Compound, Space group, Functional, Shear modulus [GPa], Modulus of elasticity [GPa], Lateral contraction ratio ν, Mass per unit volume [g/cm³], Incompressibility K [GPa], AU
monoclinic C16H14CaN2O4, C2/c, r²SCAN+rVV10, 6.2, 16.6, 0.35, 1.59, 16.7, 6.0
monoclinic Sn4PtRh3, Pm, DFT (r2SCAN), 48.3, 129, 0.33, 10.7, 117, 2.0